optB88-vdW predicts that the (100) face of tetragonal MgTi2Pt2 intermetallic (space group P4/mbm) (3.8 Å thick) (remark: doubtful: it includes the strain energy of another functional's geometry) has a γ_surf of 2.0 J/m2.

r2SCAN+D3(BJ) predicts that La2YLu3O9 (space group P3m1) has a static dielectric constant of 21.

PBEsol predicts that the (110) face of tetragonal Nb4Mo3Cr intermetallic (space group P4/mmm) (9.0 Å thick) has an average nearest-neighbor distance of 2.644 Å, a slab thickness d between the centres of the outermost atoms of 6.663 Å and a shortest interatomic distance of 2.507 Å.

HSE06+D3 gives a sheet of monoclinic CoC4N2H8O4 (space group C2/m) (2-layer) an EA of 2.5 eV.

HSE12s predicts that the (11-20) surface of Mg3Y4Bi (space group R-3m) (5.3 Å film) has a work function Φ of 3.5 eV.

HISS predicts that the point defect Al_Zn in cubic titanium zinc oxide (Ti3Zn2O) (space group P4132) (1 of 8 replaced) has an electronic density of states near the Fermi level (within about 0.4 eV) of 0.562 states/eV per atom.

PBEsol predicts that the point defect Fe_S (q = 0) in tetragonal iron nickel sulfide (FeNi2S4) (space group I41/amd) (28-atom cell, μ_i = μ_i(pure element)) has a defect formation energy of 3.3 eV.

HSE06 gives orthorhombic Cd3PbSe2Te2 (space group Amm2) a calculated E_gap of 1.6 eV.

HSE12s predicts that tetragonal barium titanium oxide (Ba2Ti5O9) (space group P4/mmm) has an electronic density of states near the Fermi level (within about 0.4 eV) of 0.255 states/eV per atom.

r2SCAN predicts that the point defect Mn_Na (q = 0) (site 1 of 3) in tetragonal MnNa2SiSe4 (space group P-4) (supercell of 32 atoms) (remark: doubtful: the moment doesn't fit the electron count, so bands are partly filled on this k-mesh) has a total magnetic moment per cell of 4.287 Bohr magnetons and a largest single-site spin moment (m_max) of 4.382 Bohr magnetons.

v2-sregTM predicts that Sn substituting for In in Mg2Rh3In (space group P4/mmm) (1 in 4) has an electronic density of states near the Fermi level (within about 0.4 eV) of 0.414 states/eV per atom.

r2SCAN+D4 gives Si substituting for Al (5-fold site) in BaAl4 (space group I4/mmm) (under -1.5% of biaxial strain in the (001) plane, 1 in 20) (remark: doubtful: it includes the strain energy of another functional's geometry) a substitutional energy of 0.0 eV.